Computed values

Within r²SCAN, Sn replacing Sb (4-fold site) in orthorhombic Sr2Ir4InSb3 (C222) (1 out of 9) is found to have a density of states within about 0.4 eV of the Fermi level of 0.542 states/eV per atom.